Rb4GaVF12 (space group P-3m1), +3% uniaxial strain along [0001] by hybrid DFT (HSE06) → computed band gap 2.89 eV